Calculated properties

an O vacancy with added N near the interface of orthorhombic HfO2(100) on amorphous SiO2, 0.7 Å into the orthorhombic HfO2 from interface 1
functional: HISS
remark: one site in one model; the defect moves or rebonds away from this site; includes a wider rearrangement of the stack; the same calculation in HSE06 missed its lab check
ε(+3/+2) above the valence band of orthorhombic-phase HfO2: 2.75 eV

V_O near the orthorhombic HfO2(100)/amorphous Al2O3 interface, layer: amorphous Al2O3, distance from interface 2: 1.9 Å, bonded atoms: 3 Al
functional: DFT-HSE06
remark: one site in one model; a metastable level; not converged with the cell's size; this method missed its lab check
ε(+1/0) above the valence band of orthorhombic-phase HfO2: 3.00 eV
E_C − ε(+1/0) for orthorhombic HfO2: 3.03 eV
trap energy E_T − E_V for the +1/0 transition, with respect to the a-Al2O3 valence band: 2.56 eV
E_c − E(+1/0), amorphous Al2O3: 2.88 eV